Simulation summary

At the DFT (r2SCAN) level, silicon-doped Ga$_{2}$O$_{3}$ in the α (R-3c) phase (Si on 6.25% of Ga sites, 2.6×10²¹ Si atoms per cm³) (periodic array of neutral dopants, at the undoped r2SCAN lattice, no spin-orbit coupling) (remark: not checked against measurements) shows an E$_{F}$ − E$_{C}$ of 1.774 eV.